- β-phase ZrF₄(100), ligand transfer F* + HBr → Br* + HF, which hands Br to a top Zr atom (originally bonded to 6 F), surface unit cell of 1.54 nm²: r2SCAN+rVV10 new Br–Zr bond length in the product 2.47 Å